Calculated properties

Within r²SCAN+rVV10 with HSE06 band edges, the PtTe(0001) [R-3m]/SrO2(001) [I4/mmm] interface (remark: this method failed a lab check: a barrier's change between two metals on one substrate) is found to have an electron barrier of 3.85 eV and a hole barrier of 0.86 eV.
Within HSE06 + SOC, an AlxGa1−xP (x = 0.5)/In0.125Al0.25Ga0.625P heterostructure, coherently strained to (110)-oriented GaP is found to have an electron barrier from the first layer into the second of 0.066 eV, a hole barrier from the first layer into the second of -0.245 eV, a calculated first layer's gap of 2.200 eV and a calculated second layer's gap of 2.021 eV.
Within r²SCAN+rVV10, Ti5Si3(0001) [P6_3/mcm] grown on MoO2(100) [P4_2/mnm] is found to have a work of separation of 3.51 J/m², a shortest distance across of 1.90 Å and a contact potential of -3.37 eV.
Within dielectric-dependent PBE0, a-Y0.6B0.4O1.5/4H-SiC (remark: a learned potential made the glass) is found to have a calculated insulator gap of 6.819 eV.
Within DFT-r2SCAN, a-ZrO2 with a Ni3Cr overlayer (remark: a learned potential made the glass) is found to have a work function of the parted electrode of 4.343 eV and a unrelaxed work of separation of 2.069 J/m².
Within DFT-r2SCAN, a-HfSiO4 with a crystalline TaZrN2 overlayer, interfacial oxygen 7 nm⁻² (remark: a learned potential made the glass; this method failed its lab check) is found to have an effective work function of 4.620 eV.
largely disordered Ba3Zr on amorphous Al2O3 was studied in DFT-r2SCAN (remark: a learned potential made the glass; this method failed its lab check), where its effective work function equals 2.691 eV.
a MoIr3 contact on AlN(000-1) was studied in DFT-r2SCAN, where its interface energy equals 2.59 J/m².
Ta(110) in contact with tetragonal zirconia-type ZrO2(001) was studied in r²SCAN+rVV10 with HSE06 band edges, where its electron barrier equals 1.09 eV.
Within r²SCAN+rVV10, HfSiS(001) [P4/nmm] grown on Ge(100) [Fd-3m] (remark: this method failed a lab check: work of separation) is found to have a work of separation of 0.71 J/m².
CuNbO3(110) [C2/m] grown on CdS(10-10) [P6_3mc] was studied in r²SCAN+rVV10, where its work of separation equals 0.65 J/m², its shortest distance across equals 2.29 Å and its interface dipole equals -0.18 eV.
Within r²SCAN+rVV10, Fm-3m TaN(100) on Fm-3m Cs2TeBr6(100) is found to have a shortest distance across of 2.61 Å and an interface dipole of -0.63 eV.